DFT results

Crystal, Case, Method, Remark, Energy relative to AbbA BaaB stacking [meV per unit cell], Interlayer spacing between the facing atomic planes [Å]
bilayer of GaSe-type GaInS2 (S-Ga-In-S from the bottom) on GaSe in AbbA CbbC stacking, "stacking listed bottom to top, anions in uppercase, layers strained to a common in-plane lattice constant", optB86b-vdW, not checked against measurements; sensitive to the choice of valence shells, -3.87, 3.094
bilayer of GaSe-type Ga2SeTe (Se-Ga-Ga-Te from the bottom) on GaSe-type Ga2SeTe (Te-Ga-Ga-Se from the bottom) in AbbA AccA stacking, "stacking written from the bottom layer up, anion sites capitalized", optB86b-vdW, not checked against measurements; sensitive to the choice of valence shells, 79.27, 3.878